{"formula": "Rh growth on Rh(100) by thermal ALD with alternating Rh(cod)(acac) and O3 exposures", "case": "doses: 10 Pa for 2 s then 100 Pa for 10 s, with 5 s purges, acac: acetylacetonate, cod: 1,5-cyclooctadiene", "xc": "a mean-field microkinetic model on optB88-vdW//rev-vdW-DF2 (worse than guessing on published processes)", "remark": "this model missed its lab check; the model has no sink for the precursor's carbon, so any that stays limits growth; saturation is unsure, as dense layers rebuild the surface; no growth of Rh, with solid RhO2 favoured; that may be false, as this functional puts deposition too far uphill", "net Rh GPC at 100 °C [atoms/nm²]": 0.00}